Computed values

## In₂₄Ru₈H (Immm, #71), spin polarization neglected
r2SCAN results
volume per atom: 21.8 Å3/atom